DFT-r2SCAN predicts that Ti2ZrMoSe6S2 in C2, No. 5 (remark: doubtful: it includes the strain energy of another functional's geometry) has a mixing energy relative to Ti2ZrMoSe8 and Ti2ZrMoS8 in the C2/m structure of 0.669 meV/atom.